DFT results

ScMgSn2 [I4/mmm]
functional: DFT (r2SCAN)
average QTAIM atomic volume of Sc: 13.7 Å^3
average QTAIM atomic volume of Mg: 8.6 Å^3
average QTAIM atomic volume of Sn: 34.1 Å^3

VRuGe [P-3m1]
functional: DFT (r2SCAN)
average QTAIM atomic volume of V: 10.1 Å^3
average QTAIM atomic volume of Ru: 16.8 Å^3
average QTAIM atomic volume of Ge: 14.0 Å^3

Bi2O3 [Fdd2]
functional: DFT (r2SCAN)
average QTAIM atomic volume of Bi: 20.8 Å^3
average QTAIM atomic volume of O: 15.6 Å^3

RbK2PaI8 [P2/m]
functional: r2SCAN+rVV10
average QTAIM atomic volume of Rb: 31.6 Å^3
average QTAIM atomic volume of K: 23.2 Å^3
average QTAIM atomic volume of Pa: 20.9 Å^3
average QTAIM atomic volume of I: 56.2 Å^3

Sc4Pd2AgZn [R-3m]
functional: DFT (r2SCAN)
average QTAIM atomic volume of Sc: 11.5 Å^3
average QTAIM atomic volume of Pd: 27.4 Å^3
average QTAIM atomic volume of Ag: 25.2 Å^3
average QTAIM atomic volume of Zn: 22.1 Å^3

VSeS [R-3m]
functional: r2SCAN+rVV10
average QTAIM atomic volume of V: 9.1 Å^3
average QTAIM atomic volume of Se: 26.0 Å^3
average QTAIM atomic volume of S: 22.7 Å^3

C5H3BrOS [P2_1/c]
functional: r2SCAN+rVV10
average QTAIM atomic volume of C: 10.1 Å^3
average QTAIM atomic volume of H: 5.9 Å^3
average QTAIM atomic volume of O: 18.7 Å^3
average QTAIM atomic volume of S: 24.0 Å^3
average QTAIM atomic volume of Br: 33.8 Å^3

Y5Al2Bi2 [Cmce]
functional: r2SCAN+rVV10
average QTAIM atomic volume of Y: 18.5 Å^3
average QTAIM atomic volume of Al: 35.2 Å^3
average QTAIM atomic volume of Bi: 44.7 Å^3